## Cs$_3$SO$_4$F (P-43m)
HSE06 results
mean atomic volume: 23.7 Å³ per atom